{"compound": "(110) surface of molybdenum with a 2×1 superstructure of oxygen in threefold hollows at half-monolayer coverage", "system": "surface Mo atom (bonded to O and 10 Mo, and to F of the adsorbate; 1.1 Å below the adsorbate-free surface's top heavy atom) beside intact adsorbed HF, coverage 0.89 per nm²", "method": "r2SCAN on r2SCAN+rVV10 geometries", "remark": "at best metastable, as a reacted form is lower", "Bader charge of Mo (ground state) [e]": 0.41, "Bader charge of Mo (with the core hole, counting its charge) [e]": -0.01}